Compound	System	Method	Remark	Result
Si2H6* dissociating to SiH3SiH2* + H* on Ni/Si-terminated NiSi(111) at 0.6 iPr-dad/nm²	1.54 nm² cell, iPr-dad: 1,4-diisopropyl-1,4-diazabutadiene	rev-vdW-DF2	this method missed its lab check on clean surfaces' barriers	activation energy of the reverse reaction from the separately adsorbed products 1.32 eV; apparent activation energy relative to the gas-phase reactant -0.45 eV
reaction SiHCl3* → SiHCl2* + Cl* on Si-terminated tetragonal MoSi2(112) precovered with 2.4 (CH3)3CN per nm²	surface cell area 1.65 nm²	rev-vdW-DF2	this method missed its lab check on clean surfaces' barriers; the layer rearranges into a higher form than its reference, and a lower one may exist; the barrier may be too low, as DFT didn't follow the whole path	activation energy of the reverse reaction from the separately adsorbed products 2.35 eV
the reaction SiH2I2* → SiHI2* + H* on Co/Si-terminated CoSi(100) precovered with 20.5 Co per nm²	1.17 nm² cell	RPBE//rev-vdW-DF2	an adsorbed state may be short-lived; the saddle is mainly another motion than the bond's breaking; further bonds break past the saddle	activation energy of the reverse reaction from the separately adsorbed products 1.87 eV
the reaction Al(CH3)3* → Al(CH3)2* + CH3* on Al/Rh-terminated RhAl(110) precovered with 3.0 CH2CHCH2 per nm²	1.01 nm² cell	RPBE//rev-vdW-DF2	the barrier may be too high, as the path starts above the reactants' lowest state; the saddle has no imaginary mode on a rigid slab; the layer rearranges into a higher form than its reference, and a lower one may exist	activation energy of the reverse reaction from the separately adsorbed products 1.54 eV; apparent activation energy relative to the gas-phase reactant 1.28 eV
the reaction Rh(PF3)* → Rh* + PF3* on Rh(111) precovered with 6.0 P per nm²	1.01 nm² cell	rev-vdW-DF2	this method missed its lab check on clean surfaces' barriers; the surface itself rearranges; the barrier may be too high, as the path starts above the reactants' lowest state	activation energy of the reverse reaction from the separately adsorbed products 0.91 eV
reaction Al(CH3)3* → Al(CH3)2* + CH3* on Al-terminated RuAl(100) precovered with 1.9 dmbd per nm²	1.61 nm² cell, dmbd: 2,3-dimethylbutadiene	rev-vdW-DF2	this method missed its lab check on clean surfaces' barriers; the program warned about an electronic state	activation energy of the reverse reaction from the separately adsorbed products 1.27 eV
N abstraction from N2O* to give NO* and N* on Mo(110) bearing 1.7 PhEt per nm²	1.75 nm² cell, PhEt: ethylbenzene	optB88-vdW//rev-vdW-DF2	the same calculation in rev-vdW-DF2 missed its lab check on clean surfaces' barriers; the search may have missed a lower arrangement of the layer	activation energy of the reverse reaction from the separately adsorbed products 2.64 eV; apparent activation energy relative to the gas-phase reactant -2.55 eV
loss of one H atom from adsorbed Si2H6 to the Ru(0001) surface, leaving SiH3SiH2* and H*, at a fluorine precoverage of 11.8 atoms per nm²	surface cell area 1.02 nm²	rev-vdW-DF2	this method missed its lab check on clean surfaces' barriers; an adsorbed state may be short-lived; the barrier may be too high, as the path starts above the reactants' lowest state; an earlier saddle may be higher	activation energy of the reverse reaction from the separately adsorbed products 0.85 eV